{"compound": "gas-phase ligand exchange Mo((CH3)3CN)2Cl2 + Si2H6 → MoH((CH3)3CN)2Cl + SiH3SiH2Cl", "method": "ωB97X-D3(BJ)", "Mo-H distance (new bond in the first product) [Å]": 1.70, "Mo-H Mayer bond order (new bond in the first product)": 0.88, "Hirshfeld charge on the Mo in the first product [e]": 0.64, "Si-Cl distance (new bond in the second product) [Å]": 2.06, "Si-Cl Mayer bond order (new bond in the second product)": 1.11, "Hirshfeld charge on the Si at the reaction site in the second product [e]": 0.25}
{"compound": "gas-phase abstraction MoHCp(CO)3 + CH3 → MoCp(CO)3 + CH4", "method": "ωB97X-D3(BJ)", "Mo-H distance (reacting bond in the first reactant) [Å]": 1.70, "Mo-H Mayer bond order (reacting bond in the first reactant)": 0.72, "Hirshfeld charge on the Mo in the first reactant [e]": 0.30}